When Ag₂CuIn in P3m1, no. 156 is calculated with PET-OMAD-S (machine-learned potential), the elastic constant C44 is 38.67 GPa, the Poisson's ratio νH in the Hill approximation is 0.378, the longitudinal acoustic velocity (polycrystalline average) is 3.727 km/s, the transverse elastic wave velocity in the polycrystal is 1.651 km/s and the Debye temperature ΘD from the average sound velocity is 216.3 K.
We ran EAM (force field) on FePtNi in P3m1, no. 156 and found that its elastic constant C44 is 44.56 GPa, its Poisson's ratio νH in the Hill approximation is 0.372, its longitudinal acoustic velocity (polycrystalline average) is 4.065 km/s, its transverse elastic wave velocity in the polycrystal is 1.835 km/s and its Debye temperature ΘD from the average sound velocity is 268.2 K.